Computed values

With r2SCAN, we obtain for O on N's site with added H near the interface of pseudomorphic Al0.25Ga0.75N on GaN(0001) (4.2 Å from the Al0.25Ga0.75N/Ga-face GaN(0001) interface (interface 1), on the GaN side) (remark: one site in one model; the passivant doesn't stay bonded at the defect; not checked against measurements) a H binding energy (positive if bound) relative to interstitial H 5.3 Å into GaN, Fermi level at the GaN VBM of -0.35 eV, a binding energy of H (positive for bound) referenced to the H interstitial 5.3 Å deep in GaN, E_F at midgap of GaN of -0.35 eV and a binding energy (positive if bound) relative to interstitial H 5.3 Å into the GaN, Fermi level at the CBM of GaN of 0.70 eV.